First-principles data

At the DFT (r2SCAN) level, Ba2BiTaO6 (R-3) shows a V/N of 15.8 Å^3/atom.

At the MACE-MPA-0 (machine-learned potential) level, ScHf<sub>3</sub>C<sub>2</sub>Se<sub>2</sub> (#156) shows a V/N of 16.0 Å^3/atom.